First-principles data

Within SevenNet-0 (machine-learned potential), AgCu5Sn2 (Pm) is found to have a formation enthalpy of 0.02 eV per atom.
Within r2SCAN+rVV10, CdI2-type SnSe2 ((0001) biaxial strain, ε = +1%) is found to have an E_strained − E_unstrained of 1.986 meV/atom and an average in-plane stress (tensile positive) of 1.230 GPa.
Within PBEsol, Fe2CoNi (I-4m2) is found to have a density of electronic states g(E) within roughly 0.2 eV on either side of the Fermi level of 0.886 states/eV per atom, a ⟨v_F⟩ of 2.860 10⁵ m/s, a spin polarisation of the electronic states near the Fermi level of -45.19 % and a maximum local spin moment of 2.531 Bohr magnetons.
Within PBEsol, Ti2TaAlC2 (P63/mmc) ((0001) biaxial strain, ε = -3.6%) is found to have an average volume per atom of 12.1 Å^3/atom.
NaLiNb2O6 (R3) ((11-20) biaxial strain, ε = +1.5%) was studied in PET-OMat-S (machine-learned potential), where its average volume per atom equals 12.8 Å^3/atom.
LaSc2FeO6 (R3) was studied in PBE, where its directionally averaged hole effective mass (harmonic mean) equals 3.486 mₑ and its maximum local spin moment equals 4.153 Bohr magnetons.
ordered Sn0.5Si0.5O2 (Pc) ((001) biaxial strain, ε = +1.5%) was studied in r2SCAN, where its E_strained − E_unstrained equals 0.268 meV/atom and its average in-plane stress (tensile positive) equals 0.437 GPa.
GaAlNP (Pmm2) ((001) biaxial strain, ε = -2%) was studied in PBEsol, where its average volume per atom equals 14.8 Å^3/atom.
InBAsSb (Pmm2) was studied in PBE (remark: without LO-TO splitting), where its highest-frequency Γ mode without LO–TO splitting equals 616 cm⁻¹.
NiPtF6 (R-3) ((0001) biaxial strain, ε = -0.75%) was studied in LDA, where its maximum local spin moment equals 1.536 Bohr magnetons, its E_strained − E_unstrained equals 0.396 meV/atom and its average in-plane stress (tensile positive) equals -0.541 GPa.
ZnGeO2 (Cmc21) was studied in rev-vdW-DF2, where its average volume per atom equals 11.9 Å^3/atom.
Within rev-vdW-DF2, SnGeO2 (P4/nmm) (+4.5% biaxial strain in the (001) plane) is found to have a strain perpendicular to the (001) plane of -2.745 %.
Within PBE, Ti3C2 (R3m) is found to have an average volume per atom of 12.2 Å^3/atom.
Within HSE06@PBE, InAlSe3 (P63/mmc) (at 6 GPa) (remark: doubtful: the step to a band edge, which was taken from another method's bands, may not hold here) is found to have a computed VBM–CBM gap of 0.86 eV.
Within MACE-MPA-0 (machine-learned potential), InAl5N5Sb (P3m1) (remark: without LO-TO splitting) is found to have a highest-frequency Γ mode without LO–TO splitting of 809 cm⁻¹.
HfTiSi2 (P21/m) (+2.4% biaxial strain in the (001) plane) was studied in PBEsol, where its average volume per atom equals 16.1 Å^3/atom.
InAlAsSb (Pmm2) (fixed GaAlAsSb cell) was studied in PBEsol, where its computed E_g^dir equals 0.598 eV.
Ca6ZnCoTi2O12 (R32) was studied in rigid-ion Morse (force field), where its compression modulus equals 115 GPa.
Pb2SnZr3O9 (P-3m1) was studied in PBE+U, where its directionally averaged hole effective mass (harmonic mean) equals 0.505 mₑ.
Within BLYP, Ta3Ga (Pm-3n) is found to have a formation enthalpy of 0.00 eV per atom.
AgAlS2 (P3m1) (uniaxial strain ε = +1% along [1-100]) was studied in r2SCAN, where its lowest q = 0 optical phonon frequency ν_opt (minus sign if imaginary) equals 33.80 cm⁻¹, its one-third of the trace of the high-frequency dielectric tensor equals 6.793 and its isotropically averaged refractive index n(λ → ∞) equals 2.606. Experimentally, unstrained AgAlS2 (chalcopyrite, I-42d) has a refractive index of 2.3.
Ti2CSe2 (I4/mmm) was studied in rVV10 (remark: without LO-TO splitting), where its highest-frequency Γ mode without LO–TO splitting equals 512 cm⁻¹.
Zn4SSe2Te (I-4) (+1.5% uniaxial strain along [100]) was studied in Stillinger-Weber (force field), where its average volume per atom equals 23.6 Å^3/atom.
Within MACE-MPA-0 (machine-learned potential), Sc2SrSnO6 (R3) is found to have a VRH shear modulus G of 61.99 GPa, a Hill-averaged Young's modulus of 161.0 GPa, a second-order elastic constant C11 of 245.9 GPa, a second-order elastic constant C12 of 110.7 GPa, a second-order elastic constant C13 of 79.34 GPa and a second-order elastic constant C33 of 188.7 GPa.